Calculated properties

α-cristobalite SiO2(101) surface with 4.9 single silanol groups per nm², band of the rock of CH3 bonded to Si (the highest in wavenumber of 3 such; 3 modes per cell) at the reacting site before the step O-SiMe3* + HfCl4 → O-HfCl3* + SiMe3Cl (earlier: SiMe3(NMe2) binds at O-H and loses NMe2 as HNMe2), simulation cell of 1.6 nm²
functional: rev-vdW-DF2
remark: not checked against measurements
infrared intensity (per cell, field normal to the surface): 24 km/mol